Crystal & Symmetry & Case & Functional & Remark & Total magnetic moment per atom [μ_B/atom] \\
\hline
PdNi7 & Pmmm & - & LDA & - & 0.58 \\
CoNiBr4 & - & sheet & GGA-PBE & - & 0.83 \\
Bi2ScFeO6 & R3 & +1% biaxial strain parallel to (11-20) & GGA-PBEsol & - & 0.50 \\
Hf2NbCr2C5 & R3m & ferromagnetic (10-10) sheets with alternating magnetization & r²SCAN & - & 0.00 \\
Cs2CoSe2 & Ibam & - & GGA-PBE & not the ground state & 0.60 \\
LiCo2Sn & Fm-3m & constrained to the LiPd2Sn lattice & GGA-PBEsol & - & 0.00 \\
Mn4Zr3Si6 & I4/mmm & - & GGA-PBE & - & 0.59 \\
Mn2PtGa & Pmmm & +2% strain applied along the [010] axis & LDA (VWN) & - & 0.00 \\